NbN, (101̄0) slab, ~8 Å thick, outermost Nb replaced by In by DFT (PBE) => density of electronic states g(E) within roughly 0.2 eV on either side of the Fermi level 0.329 states/eV per atom
Al2Cu, (101) film, about 10 Å thick, with Ru for the outermost Cu by DFT (PBE) => density of electronic states g(E) within roughly 0.2 eV on either side of the Fermi level 0.384 states/eV per atom
LaPd₂Sb₂ (#129) by DFT (PBEsol) => density of electronic states g(E) within roughly 0.2 eV on either side of the Fermi level 0.363 states/eV per atom
(1 0 1)-oriented LaMn₂Ge₂ surface (#139), thickness t = 7.6 Å by DFT (PBEsol) => density of electronic states g(E) within roughly 0.2 eV on either side of the Fermi level 0.754 states/eV per atom, spin polarisation near the Fermi level -11.79 %, largest local spin magnetic moment μ_spin 3.153 μB
RhAl₃ (#221) by DFT (PBEsol) => density of electronic states g(E) within roughly 0.2 eV on either side of the Fermi level 0.309 states/eV per atom, mean magnitude of the group velocity on the Fermi surface 6.262 10⁵ m/s
(1 1 1)-oriented Fe surface (#225), thickness t = 5.9 Å by revPBE => density of electronic states g(E) within roughly 0.2 eV on either side of the Fermi level 1.671 states/eV per atom, spin polarisation near the Fermi level 42.69 %, largest local spin magnetic moment μ_spin 1.415 μB
FeB-type TiSi (Pnma), (001) surface, 10.0 Å film by DFT (LDA) => density of electronic states g(E) within roughly 0.2 eV on either side of the Fermi level 0.892 states/eV per atom
Janus PtSSe by DFT (PBE) (remark: doubtful) => density of electronic states g(E) within roughly 0.2 eV on either side of the Fermi level 0.149 states/eV per atom
ordered Hf₀.₅Ti₀.₅Si (#11) by DFT (PBE) => density of electronic states g(E) within roughly 0.2 eV on either side of the Fermi level 0.282 states/eV per atom
CdI2-type TiTe₂, 2D sheet, 3-layer stack by DFT (LDA) => density of electronic states g(E) within roughly 0.2 eV on either side of the Fermi level 0.504 states/eV per atom
(1 0 0)-oriented TaVN₂ surface (#44), thickness t = 8.5 Å by DFT (PBEsol) => density of electronic states g(E) within roughly 0.2 eV on either side of the Fermi level 0.664 states/eV per atom
rock-salt TiN (Fm-3m), (110) surface, 6.0 Å film by rev-vdW-DF2 => density of electronic states g(E) within roughly 0.2 eV on either side of the Fermi level 0.543 states/eV per atom
(0001)-oriented dhcp Ag surface, thickness t = 16.3 Å by MS2 => density of electronic states g(E) within roughly 0.2 eV on either side of the Fermi level 0.293 states/eV per atom
Nb (Im-3m), (311) surface, 4.0 Å film by DFT (PBEsol) => density of electronic states g(E) within roughly 0.2 eV on either side of the Fermi level 1.329 states/eV per atom
(1 0 0)-oriented AgCoAl surface (#107), thickness t = 4.3 Å by DFT (r2SCAN) => density of electronic states g(E) within roughly 0.2 eV on either side of the Fermi level 1.134 states/eV per atom
(1 1 0)-oriented ordered Ta₀.₅Nb₀.₅C surface (#123), thickness t = 6.6 Å by DFT (LDA) (remark: doubtful) => density of electronic states g(E) within roughly 0.2 eV on either side of the Fermi level 0.420 states/eV per atom